Calculated properties

| Crystal | Symmetry | Case | Method | Remark | Result |
|---|---|---|---|---|---|
| SiFN(CH3)2 adsorbed on Co/Si-terminated CoSi2(110) | - | - | RPBE//rev-vdW-DF2 | the same calculation in rev-vdW-DF2 missed its lab check; the surface itself rearranges | formation energy (against CH4(g), NH3(g), SiH4(g), HF(g) and H2(g)) 1.07 eV |
| Hf(HN(CH3)2)(N(CH3)2)2Cp(NH) adsorbed on Hf/N-terminated HfN(100) | - | - | rev-vdW-DF2 | this method missed its lab check; some starts fell apart, so it may be short-lived | formation energy (against Hf(s), CH4(g), NH3(g) and H2(g)) 5.00 eV |
| substitutional indium (In_Al) near the interface in an amorphous Al2O3-on-In3GaZn2O8 stack, both layers amorphous | - | 0.3 Å into the amorphous Al2O3 from interface 1, at a site bonded to 4 O, Fermi level at the VBM of amorphous In3GaZn2O8, against tetragonal In and fcc Al | DFT-HSE06 | one site in one model; a charge may be bound only by the small cell; a hybrid's energy for a metal is a doubtful reference; not checked against measurements | formation energy (charge +1) 3.69 eV |
| oxygen vacancy in 3:1:2 amorphous In-Si-Zn oxide (In:Si:Zn cation ratio) | - | 3 sites averaged, 2 In and 2 Zn around the O site, EF at the conduction band minimum, chemical potential referenced to ½O2 | DFT-HSE06 | a learned potential made the glass; not checked against measurements; some of its traps are shallow in r2SCAN, and may ionise in a larger cell | formation energy (charge 0) 3.36 eV |
| Si vacancy near the SiO2/relaxed Si0.25Ge0.75(001) interface | - | 1.0 Å into the Si0.25Ge0.75 from interface 1, at a site bonded to 1 Ge + 1 O + 2 Si, Fermi level at the VBM of Si0.25Ge0.75, against Si | HISS | one site in one model; a nearby site is lower; a lower state of another sort isn't counted; includes a wider rearrangement of the stack; its rebonding leaves an atom further out short of a bond; not checked against measurements | formation energy (charge 0) 2.96 eV |
| SiH2CH3 adsorbed on Si/Ti-terminated C54-TiSi2(131) (axes a < b < c) | - | - | rev-vdW-DF2 | this method missed its lab check | formation energy (against CH4(g), SiH4(g) and H2(g)) -1.29 eV |
| HCO adsorbed on ethylbenzene-precovered Mo(321) (1.2 PhEt/nm²) | - | 1.67 nm² cell, PhEt: ethylbenzene | optB88-vdW//rev-vdW-DF2 | the same calculation in rev-vdW-DF2 missed its lab check on clean surfaces | formation energy (against CH4(g), H2O(g) and H2(g)) 0.15 eV |
| Ni(CH3)Cl on Al-terminated NiAl(100) | - | - | r²SCAN+rVV10//rev-vdW-DF2 | the same calculation in rev-vdW-DF2 missed its lab check | formation energy (against Ni(s), CH4(g), HCl(g) and H2(g)) -2.45 eV |
| PtAl2 (platinum dialuminide) | Fm-3m, no. 225 | neutral Al vacancy (V_Al), chemical-potential range limited by precipitation of the pure elements or by vacancies forming spontaneously, without other compounds as competing phases | RPBE on r²SCAN geometries | not checked against measurements | formation energy (Pt-rich) 0.80 eV; formation energy (Al-rich) 2.12 eV |
| CH2OH adsorbed on the Ru(0001) surface precovered with 11.8 × 10^14 O atoms/cm² | - | cell cross-section 1.02 nm^2 | optB88-vdW//rev-vdW-DF2 | the same calculation in rev-vdW-DF2 missed its lab check on clean surfaces | formation energy (against CH4(g), H2O(g) and H2(g)) 1.17 eV; change in adsorption energy from the clean surface (positive if weaker) 0.35 eV |
| a Si vacancy near the interface of Si3N4 on Si(111) | - | 1.7 Å into the Si from interface 1, at a site bonded to 4 Si, Fermi level at the VBM of Si, against Si | DFT-r2SCAN | one site in one model; not checked against measurements | formation energy (charge -1) 3.88 eV; formation energy (charge -2) 4.83 eV |
| Ir(CH2CHCH2)2(CH2CHCH)_ads on iridium (100) | - | - | rev-vdW-DF2 | this method missed its lab check | formation energy (against Ir(s), CH4(g) and H2(g)) 5.79 eV |
| SiI2N(C(CH3)(NCH(CH3)2))(CH(CH3)2) adsorbed on Ni/Si-terminated NiSi(010) (axes b < a < c) | - | - | rev-vdW-DF2 | this method missed its lab check; some starts fell apart, so it may be short-lived | formation energy (against CH4(g), NH3(g), SiH4(g), HI(g) and H2(g)) 2.44 eV |
| NH2NH adsorbate on Rh(211) precovered with acetylacetonate (acac) at an areal density of 1.7 nm⁻² | - | 1.78 nm² cell, acac: acetylacetonate | rev-vdW-DF2 | this method missed its lab check on clean surfaces | formation energy (against NH3(g) and H2(g)) 0.47 eV |
| CHCC* on Al-terminated D0₂₃ (tI16) ZrAl3(110) | - | - | rev-vdW-DF2 | this method missed its lab check | formation energy (against CH4(g) and H2(g)) 4.23 eV |
| interstitial H in amorphous SnO2 | - | mean over sites, Fermi level at the conduction band minimum, against ½H2 | HSE06 (relaxed in HSE06) | a learned potential made the glass; not checked against measurements; some of its traps are shallow in r2SCAN, and may ionise in a larger cell | formation energy (charge -1) 0.14 eV |
| AlH(CH3) adsorbed on Al/Rh-terminated RhAl(110) precovered with 5.9 Cl per nm² | - | 1.01 nm² cell | optB88-vdW//rev-vdW-DF2 | the same calculation in rev-vdW-DF2 missed its lab check on clean surfaces | formation energy (against Al(s) and CH4(g)) -1.47 eV |
| W on Hf's site near the interface of amorphous HfO2 on amorphous SiO2 | - | 0.3 Å into the amorphous HfO2 from interface 2, at a site bonded to 7 O, Fermi level at the VBM of amorphous HfO2, against bcc W and hcp Hf | HISS | one site in one model; not converged with the cell's size; a hybrid's energy for a metal is a doubtful reference; not checked against measurements | formation energy (charge +2) -0.25 eV; formation energy (charge +1) 2.62 eV |
| OH adsorbed on Si-terminated NbSi2(10-12) precovered with 13.7 O per nm² | - | cell cross-section 1.53 nm^2 | optB88-vdW//rev-vdW-DF2 | the same calculation in rev-vdW-DF2 missed its lab check on clean surfaces; the surface itself rearranges; the layer has a lower arrangement that the search missed; may include a further rebuilding of the surface | formation energy (against H2O(g) and H2(g)) -2.74 eV |
| Ga-on-As defect near the interface of Al2O3 on an As-terminated GaAs(001) substrate | - | 1.5 Å into the GaAs from interface 2, the lower As-terminated (001) face of GaAs against Al2O3, at a site bonded to 1 Al + 1 As + 2 Ga, Fermi level at the VBM of GaAs, against α-Ga and grey As | HISS | one site in one model; includes a wider rearrangement of the stack; a hybrid's energy for a metal is a doubtful reference; not checked against measurements | formation energy (charge 0) 1.18 eV |
| substitutional gallium (Ga_Hf) near the interface in an amorphous HfO2-on-InGa3Zn2O8 stack, both layers amorphous | - | 6.1 Å into the amorphous HfO2 from interface 1, at a site bonded to 7 O, Fermi level at the VBM of amorphous InGa3Zn2O8, against α-Ga and hcp Hf | HISS | one site in one model; a hybrid's energy for a metal is a doubtful reference; not checked against measurements | formation energy (charge 0) 7.90 eV; formation energy (charge -1) 9.98 eV |
| interstitial O near the interface of amorphous SiO2 on amorphous InGaZnO4 | - | 1.8 Å into the amorphous SiO2 from interface 1, bonded to 2 Si at charge +2, bonded to 2 Si at charge -2, Fermi level at the VBM of amorphous InGaZnO4, against O2 molecules | DFT-HSE06 | one site in one model; not checked against measurements | formation energy (charge 0) 1.62 eV; formation energy (charge -1) 3.88 eV; formation energy (charge -2) 6.06 eV |
| near-interface V_P at the Al2O3/InP(001) interface, In-terminated | - | 2.0 Å into the InP from interface 1, the upper cation-terminated (001) face of InP against Al2O3, at a site bonded to 4 In, Fermi level at the VBM of InP, against black P | HISS | one site in one model; includes a wider rearrangement of the stack; not checked against measurements | formation energy (charge +1) 0.74 eV |
| Cl interstitial in 2:3:1 (In:Ga:Zn) amorphous In-Ga-Zn oxide | - | at a site where it is a chloride anion at net charge -1, Cl bound to neighboring Zn at 2.40 Å and In at 2.50 Å, electron chemical potential at the CBM, μ_Cl = ½μ(Cl2) | HSE06 (relaxed in HSE06) | a learned potential made the glass; not checked against measurements; one site in one model; includes a lasting rearrangement of the glass | formation energy (charge -1) -1.96 eV |